crystal  symmetry  functional  magnetic moment [μ_B/atom]
Ti2IrAu  P4/mmm  r2SCAN  0.00
Cs2CoAt4  P2_1/m  r2SCAN+rVV10  0.00
La5Y3  Pmmm  r2SCAN  0.00
Tl2Ag2NpSe4  C2/m  r2SCAN+rVV10  0.00
Ce2TaWN6  P21/c  r2SCAN  0.00
FrCuCrTe3  P21/m  r2SCAN+rVV10  0.44
Sc4C  P-3m1  r2SCAN  0.28
Rb2TlRuCl6  I4/m  r2SCAN+rVV10  0.00
CaFe4Si6  I-42m  r2SCAN  0.00
Cs3NaPu2I9  C2/m  r2SCAN+U  0.73
CeRhSi2  Cmcm  r2SCAN  0.00
FrCrV2O7  P2/c  r2SCAN+U  0.27